When the band of the Ru-C stretch of CH bonded to two C and Ru (the lower in wavenumber of 2 such; one mode per cell) at the reacting site before the step O-H* + O-Ru(EtCp)* → (O)2Ru* + EtCpH (earlier: Ru(EtCp)(dmpd) binds at O-H and loses dmpd as Hdmpd; dmpd = 2,4-dimethylpentadienyl) on amorphous SiO₂ with 4.1 OH/nm² (1.5 nm² per periodic cell) is calculated with PBEsol (remark: not checked against measurements; one small patch, and a learned potential made the glass; rough, from few k-points), the IR intensity per cell summed over both in-plane directions is 31 km/mol.

When the band of the Si-N stretch of NH2 bonded to Si (2 modes per cell) at the reacting site after the step N-H* + HfCp(NMe2)3 → N-Hf(C5H5)(NMe2)2* + HNMe2 on β-Si₃N₄(0001) surface terminated with 6.0 NH₂ and 6.0 NH per nm² (1.5 nm² per periodic cell) is calculated with PBEsol (remark: not checked against measurements; the product may have lower forms; rough, from few k-points), the IR intensity per cell summed over both in-plane directions is 230 km/mol.